{"compound": "hydroxylated (0001) slab of wurtzite ZnO (bridging OH: 5.6 nm⁻²)", "system": "Ga atom (in Cl2Ga; bonded to 2 Cl, and to 2 O of the surface) of the adsorbed product of the step O-H* + GaCl3 → O-GaCl2* + HCl, surface coverage 0.92 nm⁻²", "method": "r2SCAN+rVV10", "remark": "the slab has an unscreened polarization field; the product may have lower forms", "smallest bonded Ga–Cl distance [Å]": 2.15, "distance from Ga to its farthest bonded Cl neighbor [Å]": 2.29, "minimum Ga–O bond distance to the substrate [Å]": 1.77, "largest Ga(adsorbate)–O(surface) bond distance [Å]": 1.90, "z coordinate relative to the highest non-hydrogen atom of the slab without adsorbate [Å]": 1.3}